DFT results

With r2SCAN+rVV10, we obtain for a free-standing (101) film of 2 cation layers cut from tetragonal (P42/nmc) Hf0.5Zr0.5O2 (indexed on a 3.6 × 3.6 × 5.2 Å cell, Hf and Zr in alternate planes, with 4 × (O replaced by 2 F) on each face per 45 Å² cell) (remark: not checked against measurements; the film left that phase as it relaxed, and what it became depends on the search) an effective coordination number in cation layer 1 (counted from the face with the higher vacuum level) of 6.3 and an effective coordination number in cation layer 2 (counted from the face with the higher vacuum level) of 6.3.
With r2SCAN+rVV10, we obtain for a free-standing (0001) film of 4 cation layers cut from hexagonal (P-3m1) La2O3 (2×2, each face 3 × (O → 2 F) per 53 Å² cell, cell for indices 3.9 × 3.9 × 6.1 Å) (remark: not checked against measurements; the film left that phase as it relaxed, and what it became depends on the search; the phase may yet survive in DFT) an effective coordination number in cation layer 1 (counted from the surface, mean of both faces) of 6.1 and an effective coordination number in cation layer 2 (counted from the surface, mean of both faces) of 6.4.
With r2SCAN+rVV10, we obtain for a free-standing (010) slab of antipolar orthorhombic (Pbca) ZrO2 with 6 cation layers (indexed in a 10.1 × 5.3 × 5.1 Å basis, double-sided HF adsorption, 2 per side per 51 Å² cell) (remark: not checked against measurements) an effective coordination number in cation layer 1 (counted from the surface, mean of both faces) of 6.1, an effective coordination number in cation layer 2 (counted from the surface, mean of both faces) of 6.8 and an effective coordination number in cation layer 3 (counted from the surface, mean of both faces) of 6.8.
With r2SCAN+rVV10, we obtain for a free-standing (110) film of 2 cation layers cut from tetragonal (P42/nmc) HfO2 (indexed on a 3.6 × 3.6 × 5.2 Å cell, in-plane lattice relaxed, with areas as cut, bare) (remark: not checked against measurements; the film left that phase as it relaxed, and what it became depends on the search) an effective coordination number in cation layer 1 (counted from the surface, mean of both faces) of 4.9.
With r2SCAN+rVV10, we obtain for a free-standing (111) film of 5 cation layers cut from cubic (fluorite, Fm-3m) CeO2 (at +2% biaxial strain, bare) (remark: not checked against measurements) an effective coordination number in cation layer 1 (counted from the surface, mean of both faces) of 6.9, an effective coordination number in cation layer 2 (counted from the surface, mean of both faces) of 7.9 and an effective coordination number in cation layer 3 (counted from the surface, mean of both faces) of 7.9.